First-principles data

## InSbSe in Pnma
r²SCAN+rVV10 results
shear modulus: 14 GPa
Young's modulus: 35 GPa

## MoV8Sc7O32 in C2
r2SCAN results
density: 4.41 g/cm³
energy above competing phases: 58 meV/atom
cohesive energy: 6.36 eV/atom

## AlLi5Si2O8 in Pc
r²SCAN+rVV10 results
formation energy: -2.82 eV/atom

## CuHf2Ge2(001) surface in C2/m
RPA, on RPBE's structures results
adsorption energy of CO in the RPA: -0.86 eV